{"compound": "IrTe6I3", "space_group": "R-3c", "method": "r²SCAN+rVV10", "electron effective mass m* [m_e]": 0.29}
{"compound": "KAu3SeS", "space_group": "P3m1", "method": "r²SCAN+rVV10", "calculated band-gap energy [eV]": 1.36}
{"compound": "LiSr2(CN2)Br3", "space_group": "Fd-3m", "method": "r²SCAN", "shear modulus G [GPa]": 15.8, "Young's modulus E [GPa]": 42.0, "Poisson ratio (ν)": 0.33, "density [g/cm3]": 3.92, "bulk modulus B [GPa]": 40.7, "universal anisotropy index A^U": 0.42}
{"compound": "Li4PbCrO6", "space_group": "C2", "method": "r²SCAN", "electron effective mass me* along the b direction [m_e]": 14, "me* at 7° from the (100) plane normal [m_e]": 45}